Simulation summary

Formula, System, Functional, Remark, Result
bare Si(100) in the buckled-dimer p(2×2) phase, "reaction SiMe3(NHSiMe3) → SiMe3* + NHSiMe3* (dissociative adsorption), A_cell = 1.18 nm²", r²SCAN+rVV10, so low a frequency is only rough, lower bound for the imaginary frequency ν‡ at the saddle point 114 cm^-1
H diffusion along the Σ11 (113)[1-10] symmetric tilt grain boundary in bcc Mo, -, GGA-PBEsol, the same calculation in r2SCAN missed its lab check, "activation energy Q for diffusion parallel to [1-10], incl. any defect formation 0.40 eV; activation energy Q for diffusion parallel to [33-2], incl. any defect formation 1.26 eV; change in diffusion activation energy from bulk to boundary (direction of lowest activation energy) 0.24 eV; segregation-corrected activation energy difference, Qgb + E_seg − Q_bulk (easiest direction) -0.76 eV"
"F-bearing amorphous Al2O3, rearranged", "recoil ejection of F from the surface, T = 0 K, cell area A = 1.11 nm², E_recoil = 9.44 eV, outward and ⊥ surface, F bound to 2 substrate Al atoms, height −1.58 Å relative to the topmost atom, single trajectory", r²SCAN molecular dynamics, a learned potential made the glass, normal kinetic energy of the F atom at 60.2 fs 1.44 eV
F-43m CdTe host with phosphorus incorporated at 6.25% of the tellurium lattice positions (9.0×10²⁰ cm⁻³), "periodic impurity array (q = 0), undoped r2SCAN+rVV10 latt. params., w/o SOC", TASK on r²SCAN geometries, not checked against measurements, "dopant scattering strength for holes 0.19 eV from the band edge at scattering vector 0.68 Å⁻¹, as rms matrix element times cell volume 67 eV Å³"